Computed values

Q: What does r2SCAN+rVV10 give for FGe2NSr6 (Fm-3m)?
A: The number of 2p electrons per fluorine atom in filled states is 5.7 and the occupied F 2p band centre relative to the VBM is -8.56 eV.

Task: estimate the r2SCAN result for intermetallic VMnFeRu (F-43m).
Answer: formation enthalpy -0.1 eV atom⁻¹

Task: estimate the r2SCAN+rVV10 result for Cl8Cs5IS4U2 (Immm).
Answer: magnitude of e²qQ/h at the I site 11.3 MHz and highest nuclear quadrupole resonance frequency of iodine 3.28 MHz

Task: estimate the r2SCAN result for copper gold germanide (Cu4Au5Ge) (P4/mmm).
Answer: Cu–Au nearest-neighbor distance 2.68 Å and nearest-neighbour Ge–Ge distance 2.90 Å